At the r²SCAN level, GaRu3 in P4/mmm, tetragonal shows a maximum local moment m_max of 0.44 Bohr magnetons, a magnetization of 0.00 T, a magnitude of the spin polarization at the Fermi level of 0.00 % and an energy gain of the FM state over the most stable alternative spin configuration of -8 meV per magnetic atom.

According to B3LYP, Hg7Mg9O16 in C2/m, monoclinic (treated as non-magnetic) has a theoretical band gap of 3.6 eV.